First-principles data

Sc4Ge3 (space group I-43d, No. 220); r2SCAN; density of states within about 0.4 eV of the Fermi level 0.485 states/eV per atom
Sr3TiAl2O9 (space group P-3m1), neutral Sr vacancy (site 1 of 2), 45-atom cell; r2SCAN; density of states within about 0.4 eV of the Fermi level 0.664 states/eV per atom
Ta2Pd (space group Fmmm, No. 69), tantalum-site molybdenum (Mo_Ta), 1/18 substitution; r2SCAN; density of states within about 0.4 eV of the Fermi level 0.704 states/eV per atom
ordered BaIrSn0.5Si0.5 (space group P4mm, No. 99); PBEsol; density of states within about 0.4 eV of the Fermi level 0.585 states/eV per atom
CuHfP2 (space group P4/nmm, No. 129), copper-site silver (Ag_Cu), 1/8 substitution; vdW-DF3-opt2; density of states within about 0.4 eV of the Fermi level 0.282 states/eV per atom
Ca3Cu4 (space group R-3, No. 148), neutral interstitial carbon atom (C_i), 28-atom supercell; r2SCAN; density of states within about 0.4 eV of the Fermi level 0.444 states/eV per atom
Ta3MoSi2C6 (space group P3m1, No. 156); MGGAC; density of states within about 0.4 eV of the Fermi level 0.366 states/eV per atom
BaPtSi3 (space group I4mm, No. 107), neutral vacant silicon site (Va_Si) (5-fold site), 25-atom supercell; r2SCAN+rVV10; density of states within about 0.4 eV of the Fermi level 0.312 states/eV per atom
BaIr2Sn2 (space group Cmme, No. 67), tin-site germanium (Ge_Sn) (4-fold site), 1/12 substitution; PBEsol; density of states within about 0.4 eV of the Fermi level 0.577 states/eV per atom
CoNiAl3 (space group P3m1, No. 156); PBEsol; density of states within about 0.4 eV of the Fermi level 0.547 states/eV per atom; energy of mixing from Co2Al3 and Ni2Al3 in the P-3m1 structure -3.855 meV/atom
RhNi5In3Sn3 (space group Pmm2, No. 25), neutral vacant tin site (Va_Sn) (next to 3 In, 4 Ni and 2 Rh), 24-atom supercell; HSE06; density of states within about 0.4 eV of the Fermi level 0.381 states/eV per atom
La6In2NO (space group Fm-3m), Zn substituting for In, 1 in 8; r2SCAN+SOC; density of states within about 0.4 eV of the Fermi level 0.553 states/eV per atom